Calculated properties

Formula	System	Functional	Remark	Energy relative to the stoichiometric interface (N2 reference at 0 K, uncorrected) [eV per N added]
short-circuited TiN(111)/AlN(0001)/TiN(111) capacitor with a wurtzite film and Ti-terminated electrodes	8 cation planes thick, rock-salt TiN strained to fit the film, abrupt single-domain model, with 1/3 N added for each outermost cation at its top interface, polarized toward the top interface	r²SCAN+rVV10	not checked against measurements; includes any change in the interface's reconstruction	-2.19